DFT results

When the band of the Si-O stretch of O bonded to Ru and Si (one mode per cell) at the reacting site after the step O-Ru(C5H5)* + H2O + H2O → O-Ru(OH)* + CpH + H2O (earlier: RuCp2 binds at O-H and loses Cp as CpH) on (101) surface of α-cristobalite SiO<sub>2</sub> with 4.9 Q³ silanols/nm² (A<sub>cell</sub> = 1.6 nm²) is calculated with rev-vdW-DF2 (remark: such values missed their lab check in r2SCAN+rVV10; the product may have lower forms), the harmonic wavenumber is 1000 cm-1.
When an O atom (bonded to 1 In, 1 Ga and 2 Zn at 1.90 to 2.17 Å) in amorphous In-Ga-Zn oxide (In:Ga:Zn = 5:1:3) (defect-free, quenched sample 6) is calculated with HSE06 on r2SCAN geometries (remark: such values missed their lab check; a learned potential made the glass), the quadrupole coupling C_Q of ¹⁷O is 2.97 MHz.
We ran ωB97M-V//ωB97X-D3(BJ) on the prereaction complex for the ligand exchange BH(CH<sub>3</sub>)<sub>2</sub>(g) + AlH<sub>3</sub>(g) → BH<sub>2</sub>CH<sub>3</sub>(g) + AlH<sub>2</sub>(CH<sub>3</sub>)(g) (multiplicity: singlet) (remark: not checked against measurements) and found that its enthalpy at 298 K relative to the separated reactants is -114.1 kJ/mol.
We ran harmonic transition-state theory on r2SCAN+rVV10//rev-vdW-DF2 on splitting of SiH<sub>3</sub>CH<sub>3</sub>* into SiH<sub>2</sub>CH<sub>3</sub>* and H* on Si-terminated RhSi(011) in the MnP structure type, indexed with b < a < c, precovered by 12.6 Si per square nanometre (lateral cell area: 1.58 nm²) (remark: the same calculation in rev-vdW-DF2 missed its lab check on clean surfaces' barriers; the search may have missed a lower arrangement of the layer) and found that its log10 of the forward rate constant in s⁻¹ (200 °C) is 6.9, its log10 of the forward rate constant in s⁻¹ (300 °C) is 7.7, its log10 of the forward rate constant in s⁻¹ (400 °C) is 8.3, its log10 of the backward rate constant in s⁻¹ (300 °C, per site at unit coverages) is 0.1 and its log10 of the reaction probability per collision from the gas (300 °C) is -4.4.
We ran r2SCAN+rVV10 on rev-vdW-DF2 geometries on an ordered monolayer of C6H6O (R-OH → RO* + ½ H2, R = phenyl) on clean copper (100) surface (remark: not checked against measurements; a small difference, which magnifies errors) and found that its reaction energy per added molecule (on going from 3.94 to 4.51 per nm², negative if favourable) is -0.3 eV and its reaction energy per added molecule (on going from 4.51 to 5.26 per nm², negative if favourable) is -0.6 eV.
When the reaction Ge-O + HBr → Ge-Br + H-O of one molecule with one Ge-O bond in GeO<sub>2</sub> with an amorphous structure (one site chosen for a low-lying TS, d(Ge–O) = 1.74 Å, ∠Ge–O–Ge = 131°, 4 O on the attacked Ge, 2 Ge on the leaving O) is calculated with PBE0-D3(BJ) on r2SCAN+rVV10 geometries (remark: a learned potential made the glass), the theoretical gap of the cell at Γ (before the molecule comes) is 5.71 eV and the theoretical gap of the cell at Γ (with the molecule beside it, before it reacts) is 4.63 eV.
When CCHCHCHCC* + O* -> CCCHCHCC* + OH* on Ir (100) is calculated with optB88-vdW//rev-vdW-DF2 (remark: the same calculation in rev-vdW-DF2 missed its lab check), the activation barrier from the separately adsorbed reactants is 1.58 eV.
When a H–In defect pair (H<sub>i</sub>–In<sub>Hf</sub>) in monoclinic hafnia (spin-polarized, total moment 0 μB at charge state 0 and 1 μB at charge state -1) is calculated with HISS (remark: one charge is never the lowest (negative U); from an extrapolated curve; such values missed their lab check), the relaxation energy (charge -1, from the geometry of charge 0) is 1.05 eV and the Huang Rhys factor (charge -1, from the geometry of charge 0) is 28.